Calculated properties

Formula	System	Theory	Remark	Transition level above valence band of monoclinic ZrO2 (+1/0) [eV]	Transition level below conduction band of monoclinic ZrO2 (+1/0) [eV]	Transition level above valence band of amorphous SiO2 (+1/0) [eV]	Transition level below conduction band of amorphous SiO2 (+1/0) [eV]	Transition level above valence band of monoclinic ZrO2 (0/-1) [eV]	Transition level below conduction band of monoclinic ZrO2 (0/-1) [eV]
near-interface H interstitial in the m-ZrO2(001)/a-SiO2 stack	in m-ZrO2, 4.7 Å from interface 1, coordinated to 1 O for q = +1 and 3 Zr for q = -1	DFT-HSE06	one site in one model; a metastable level; the H stays a proton, with its electrons on the stack's own atoms; this method missed its lab check	4.93	0.28	5.48	1.99	3.03	2.18